Simulation summary

At the r2SCAN level, Ti2NiPdAu2Al2 [P-4m2] shows a modulus of the nickel nuclear quadrupole coupling e²Qq/h of 0.841 MHz, a Ni NQR frequency ν$_{NQR}$ (highest line) of 0.420 MHz, an electric field gradient V$_{zz}$ at Pd of 0.65 ×10²¹ V/m², an EFG asymmetry parameter η at the Pd site of 0.00, a modulus of the palladium nuclear quadrupole coupling e²Qq/h of 10.4 MHz and a Pd NQR frequency ν$_{NQR}$ (highest line) of 3.12 MHz.
According to r2SCAN, Mg$_2$TiTa$_2$N$_6$ [C2/m] has a Ti 3d electron count per atom (filled states) of 2.2, a mean energy of the filled titanium 3d states measured from the valence band edge of -3.33 eV, a Ta 5d electron count per atom (filled states) of 2.6, a mean energy of the filled tantalum 5d states measured from the valence band edge of -4.09 eV, a N 2p electron count per atom (filled states) of 4.3 and a mean energy of the filled nitrogen 2p states measured from the valence band edge of -2.91 eV.
At the r2SCAN+rVV10 level, monoclinic USe2Cl2 [No. 12] shows a magnetization M of 0.00 μB/atom.
According to r2SCAN+rVV10, ordered Ba$_2$NI$_{0.2}$Cl$_{0.8}$ [R$\bar{3}$m] has an in-plane electron effective mass m*$_{ab}$ of 0.57 mₑ and a conduction-band effective mass along c of 1.9 mₑ.
According to r2SCAN+rVV10, MgCdGe2As4 [I-4] has an ab-plane hole mass of 0.46 mₑ and an effective hole mass along the crystallographic c axis of 0.24 mₑ.
According to r2SCAN, Sc$_2$Mn$_4$Cu$_3$C$_3$ [C2/c] has a magnetization M of 0.00 μB/atom.
At the r2SCAN level, La4Rh3Si [Pmm2] shows a shear elastic modulus of 13.0 GPa, a tensile modulus of 36.7 GPa, a negative ratio of transverse to axial strain of 0.41, a ρ of 7.59 g/cm^3, a bulk modulus −V(∂P/∂V) of 70.3 GPa and a universal anisotropic index of 3.0.
According to r2SCAN, K$_2$NaPbF$_8$ [P2/m] has a conduction-band effective mass along c of 4.5 mₑ.
At the r2SCAN level, La$_4$IrO$_7$ [C2/m] shows an Ir-site μ$_{spin}$ magnitude (incl. SOC) of 0.12 μB and a spin contribution to the total magnetic moment with SOC of 0.25 μB per formula unit.
At the r2SCAN+rVV10 level, C$_{14}$H$_{14}$CuIN$_2$O$_2$ [Pc] shows an energy offset between the first and second valence bands of 0.00 eV.
According to r2SCAN, Y3Ni4B4N3 [I4/mmm] has a small-sphere absorption in water over the 400–700 nm range of 20 μm²/μm³ and a small-sphere absorption in water over the 700–1350 nm range of 11 μm²/μm³.
According to r2SCAN, TaGa$_2$Al [I$\bar{4}$m2] has an elastic tensor component C$_{11}$ of 271 GPa, an elastic tensor component C$_{12}$ of 116 GPa, an elastic tensor component C$_{13}$ of 60.3 GPa, an elastic tensor component C$_{33}$ of 298 GPa, an elastic tensor component C$_{44}$ of 97.7 GPa and an elastic tensor component C$_{66}$ of 139 GPa.